First-principles data

Within r2SCAN, MoPb3S6Se2 (C2/m, no. 12) is found to have a ΔE_f of -0.22 eV per atom.

Hg3Bi3Te5Se (Cm) was studied in PBEsol, where its ΔE_f equals -0.16 eV per atom.

TiMn2S6 (P-3m1, no. 164) was studied in rev-vdW-DF2, where its ΔE_f equals -0.95 eV per atom.

Within MACE-MPA-0 (machine-learned potential), Mg7In (P-6m2) is found to have a ΔE_f of -0.03 eV per atom.

Within LDA, Hf3Ti3CoSb2 (P-62m, no. 189) is found to have a ΔE_f of -0.49 eV per atom.

Hf3BN2 (Immm, no. 71) was studied in revTPSS (remark: doubtful: it includes the strain energy of another functional's geometry), where its ΔE_f equals -1.52 eV per atom.

Within HSE06, Cd3Hg2ZnSe6 (P3m1) is found to have a ΔE_f of -0.61 eV per atom.

Within rev-vdW-DF2, ordered Mo0.75W0.25S3 (Cm, no. 8) is found to have a ΔE_f of -0.37 eV per atom.